We ran transition-state theory on r²SCAN+rVV10 on the reaction O-MoCl4* + Si2H6 → O-MoHCl3* + SiH2(SiH3)Cl (ligand swap with a co-reactant; following O-H* + MoCl5 → O-MoCl4* + HCl; the grafted Mo is bonded to one O of the surface) on α-cristobalite SiO2(101) with 4.9 single silanols per nm² (1.63 nm² cell) (remark: not checked against measurements) and found that its log10 of the reaction rate per free site in s⁻¹ from the gas at 1 Torr and 100 °C is -4.1, its log10 of the reaction rate per free site in s⁻¹ from the gas at 1 Torr and 200 °C is -2.9, its log10 of the reaction rate per free site in s⁻¹ from the gas at 1 Torr and 300 °C is -2.2, its log10 of the reaction rate per free site in s⁻¹ from the gas at 1 Torr and 400 °C is -1.6, its log10 of the rate constant in s⁻¹ from the adsorbed state at 100 °C is 2.5 and its log10 of the rate constant in s⁻¹ from the adsorbed state at 200 °C is 4.3.
When the reaction [C6H5N]H* + GaCl3 → [C6H5N]GaCl2* + HCl at a full inhibitor layer of aniline (bound by aniline → C6H6N* + ½ H2; 2.6 per nm²) on pristine Mo(110) (1.54 nm² cell) is calculated with r²SCAN+rVV10 (remark: not checked against measurements; from a constrained structure, not a true saddle; the true top may be higher), the transition-state energy referenced to the reactants at infinite separation is 0.50 eV and the activation energy from the adsorbed state is 2.06 eV.
We ran LAK on r²SCAN geometries on an O atom (bonded to 3 Ga at 1.89 to 1.92 Å) in a-InGaZnO4 (cooling rate 3 K/ps) (defect-free, quenched sample 1) (remark: such values missed their lab check; a learned potential made the glass) and found that its ¹⁷O NMR quadrupolar coupling parameter C_Q is 5.05 MHz.
We ran transition-state theory on ωB97M-V//r²SCAN+rVV10 on (dimethylamino)trimethylsilane adsorbed on aminated m-HfO2(001) with 3.8 bridging NH2/nm² and 3.8 bridging OH/nm² (1.06 nm² cell, gas at 10 Pa) (remark: not checked against measurements; the slab has a lower form) and found that its log10 of the equilibrium fractional coverage by the intact molecule at 250 °C, ignoring reactions is -6.7.
We ran r2SCAN on the Pt_{Si}-C_{i} associate in c-Si (charge +1, Cs symmetry, local vibrational mode: the highest of 2) and found that its wave number within the harmonic approximation is 1011 cm-1, its harmonic frequency calculated in the 64-atom host supercell with one k-point is 1000 cm-1 and its ω_harm (¹²C → ¹³C at the defect's C) is 977 cm-1.
We ran transition-state theory on rev-vdW-DF2//r²SCAN+rVV10 on the reaction Zr(NMe2)4 → Zr(NMe2)3* + NMe2* (Zr(NMe2)4 = tetrakis(dimethylamido)zirconium) at a full inhibitor layer of butanethiol (bound by BuSH → C4H9* + S* + ½ H2; 2.7 per nm²) on pristine W(110) (1.48 nm² cell, gas at 10 Pa) (remark: not checked against measurements; from a constrained structure, not a true saddle; the inhibitors move aside, over an unknown barrier; the product can fall back, so it assumes a further step that takes 1 s; the top may be a constrained point on the way into the layer; with estimated vibrations) and found that its log10 of the site-normalised net rate (s⁻¹) at 150 °C, parallel reactions not considered is -15.2, its log10 of the site-normalised net rate (s⁻¹) at 250 °C, parallel reactions not considered is -16.3 and its log10 of the site-normalised net rate (s⁻¹) at 350 °C, parallel reactions not considered is -16.9.
We ran RPBE ΔSCF on r²SCAN+rVV10 geometries on a surface Ru atom (bonded to 9 Ru, and to Mo of the adsorbate; 0.1 Å below the adsorbate-free surface's top heavy atom) beside intact adsorbed MoCl5 on bare Ru(0001) (coverage 0.99 per nm²) (remark: its lab check passed, but had no case like this) and found that its EB(Ru 3d5/2) (EF = 0, calibrated to one experimental line) is 279.75 eV and its Ru 3d5/2 BE shift from the substrate signal is -0.25 eV.
We ran transition-state theory on HSE06-D3(BJ)//r²SCAN+rVV10 on the reaction butanal → C4H7O* + H* (by C-H scission) on amorphous MoO3 with 4.1 × 10¹⁴ OH/cm² (model of Mo native oxide) (1.46 nm² cell, gas at 10 Pa) (remark: r2SCAN+rVV10 missed its lab check on sticking probabilities; from a constrained structure, not a true saddle; its electronic state is in doubt; one patch of a glass that a learned potential made; other bonds change too; the product can fall back, so it assumes a further step that takes 1 s; with estimated vibrations) and found that its log10 of the site-normalised net rate (s⁻¹) at 150 °C, parallel reactions not considered is -18.4, its log10 of the site-normalised net rate (s⁻¹) at 250 °C, parallel reactions not considered is -15.1, its log10 of the site-normalised net rate (s⁻¹) at 350 °C, parallel reactions not considered is -12.9 and its log10 of the site-normalised net rate (s⁻¹) at 450 °C, parallel reactions not considered is -11.3.
When a neutral Ta atom interacting with a neutral Au atom in vacuum (lowest electronic state found, head-on collision, by centre-of-mass energy) is calculated with scalar-relativistic LDA (remark: not checked against measurements; lacks spin-orbit coupling, which matters here), the internuclear separation at closest approach for E = 1 eV is 1.881 Å, the internuclear separation at closest approach for E = 3 eV is 1.814 Å, the internuclear separation at closest approach for E = 10 eV is 1.669 Å, the internuclear separation at closest approach for E = 30 eV is 1.476 Å, the internuclear separation at closest approach for E = 100 eV is 1.229 Å and the internuclear separation at closest approach for E = 300 eV is 1.001 Å.
We ran r²SCAN+rVV10 on the band of the N-H stretch of NH bonded to two Si (the higher in wavenumber of 2 such; one mode per cell) at the reacting site after the step N-H* + Hf(OMe)4 → N-Hf(OMe)3* + MeOH on (0001) face of beta-Si3N4 carrying 6.0 NH2 sites and 6.0 NH sites per nm² (1.5 nm² cell) (remark: not checked against measurements; the product may have lower forms) and found that its IR intensity per cell with the field normal to the surface is 2.5 km/mol.
We ran rev-vdW-DF2 on r²SCAN+rVV10 geometries on one silver atom on an unsupported 1T-PtS2 monolayer with two sulfur vacancies, one on each side, at the closest possible distance (remark: not checked against measurements; the empty opening is metastable) and found that its penetration barrier through the sheet from the landing site is 1.78 eV.
We ran harmonic transition-state theory on RPBE//rev-vdW-DF2 on the elementary step SiCl3I* + * → SiCl2I* + Cl* on CoSi2(111) with Si termination and found that its common logarithm of the rate constant of the back reaction in s⁻¹ per site, at 300 °C and unit coverages is -1.8 and its log10 of the reactive sticking probability at 300 °C is -17.9.